One He atom in amorphous phase of As2Se3 (at one cell's bottleneck, centred 2.47 Å from the nearest atom of the undisturbed glass, closest contact He to As 2.77 Å, at the transition state) was studied in r2SCAN+rVV10 (remark: a learned potential made the glass), where its q_Bader(He) equals -0.04 e, its maximum displacement magnitude among the glass matrix atoms equals 0.36 Å and its strain energy of the glass network equals 0.10 eV.